Calculated properties

GGA-PBE predicts that orthorhombic OsZrSi (Ima2, No. 46) has a magnetic moment per atom of 0.0 μ_B/atom. r²SCAN+rVV10 gives chenite Pb₄CuS₂O₁₄H₆ (remark: the magnetic order is undecided) a magnetic moment per atom of 0.0 μ_B/atom. r²SCAN+rVV10 predicts that kesterite-type SnZnCu₂S₄ has a magnetic moment per atom of 0.0 μ_B/atom. r²SCAN gives monoclinic SnNa₂S₃ (C2/m, No. 12) a magnetic moment per atom of 0.0 μ_B/atom. r²SCAN+U predicts that tetragonal CrZnHgCl₄ (I4̄, No. 82) has a magnetic moment per atom of 0.0 μ_B/atom. HSE predicts that monoclinic WAg₂O₄ (Cm, No. 8) has a magnetic moment per atom of 0.0 μ_B/atom. r²SCAN predicts that tetragonal PbCaS₂ (P4/nmm, No. 129) has a magnetic moment per atom of 0.0 μ_B/atom. GGA-PBE gives orthorhombic ScTmO₃ (Pnma, No. 62) (remark: 4f moments left out) a magnetic moment per atom of 0.0 μ_B/atom. rev-vdW-DF2 predicts that orthorhombic LuHS₂ (Cmc2₁, No. 36) has a magnetic moment per atom of 0.0 μ_B/atom. GGA-PBE predicts that WO2Cl2 (Fmm2) has a magnetic moment per atom of 0.0 μ_B/atom. r²SCAN gives monoclinic InAgRb₂F₆ (C2/c, No. 15) a magnetic moment per atom of 0.0 μ_B/atom. r²SCAN gives tetragonal TcNb₅Si₂ (I4/mcm, No. 140) a magnetic moment per atom of 0.0 μ_B/atom. r²SCAN+rVV10 predicts that Rb5S2Cl (P212121) has a magnetic moment per atom of 0.0 μ_B/atom. r²SCAN predicts that monoclinic HgLi₂GeSe₄ (Pc, No. 7) has a magnetic moment per atom of 0.0 μ_B/atom. GGA-PBE gives tetragonal MnNaAs (P4/nmm, No. 129) a magnetic moment per atom of 0.0 μ_B/atom. r²SCAN predicts that monoclinic BeCa₂Li₂O₄ (C2/m, No. 12) has a magnetic moment per atom of 0.0 μ_B/atom. r²SCAN+rVV10 gives rhombohedral V₈O₇F₂ (R3̄m, No. 166) a magnetic moment per atom of 0.0 μ_B/atom. r²SCAN gives tetragonal Fe₄YB₄ (P4₂/n, No. 86) a magnetic moment per atom of 0.0 μ_B/atom. r²SCAN gives trigonal K₂GeF₆ a magnetic moment per atom of 0.0 μ_B/atom. r²SCAN+rVV10 predicts that TaNbO2F6 (C2) has a magnetic moment per atom of 0.0 μ_B/atom. r²SCAN gives TiBeP (Pnma) a magnetic moment per atom of 0.0 μ_B/atom. r²SCAN predicts that RaCaGe (Pnma) has a magnetic moment per atom of 0.0 μ_B/atom. r²SCAN gives Na2PtAs2 (Cmcm) a magnetic moment per atom of 0.0 μ_B/atom. r²SCAN+rVV10 gives monoclinic SnAg₂K₂Se₄ (P2/c, No. 13) a magnetic moment per atom of 0.0 μ_B/atom. r²SCAN predicts that NpCoP (P-6m2) has a magnetic moment per atom of 1.0 μ_B/atom. r²SCAN gives monoclinic NaSi₂BO₆ (C2, No. 5) a magnetic moment per atom of 0.0 μ_B/atom. r²SCAN+rVV10 gives orthorhombic RaBr₂ (Pnma, No. 62) a magnetic moment per atom of 0.0 μ_B/atom. GGA-PBE gives monoclinic NiSc₂Ge (P2₁/m, No. 11) a magnetic moment per atom of 0.0 μ_B/atom. r²SCAN+U gives monoclinic Ni₂Na₅F₁₂ (C2, No. 5) (remark: the magnetic order is undecided) a magnetic moment per atom of 0.1 μ_B/atom. r²SCAN+rVV10 predicts that trigonal Cs₂MgTe₂O₆ (P3̄m1, No. 164) has a magnetic moment per atom of 0.0 μ_B/atom. r²SCAN predicts that Na4SeS (P4/mmm) has a magnetic moment per atom of 0.0 μ_B/atom. GGA-PBE gives orthorhombic Rb₂SiAs₂ (Ibam, No. 72) a magnetic moment per atom of 0.0 μ_B/atom.